{"compound": "C9H14Br2O2", "space_group": "No. 2", "method": "r2SCAN+rVV10", "elastic constant C24 [GPa]": 1.3, "elastic constant C25 [GPa]": -0.3, "elastic constant C26 [GPa]": -0.1, "elastic constant C34 [GPa]": -0.6, "elastic constant C35 [GPa]": 2.0, "elastic constant C36 [GPa]": 0.5}
{"compound": "LiFeBr4", "space_group": "I-4", "method": "r2SCAN+U+rVV10", "valence-band hole effective mass within the ab plane [m₀]": 3.9, "c-axis hole effective mass [m₀]": 2.2}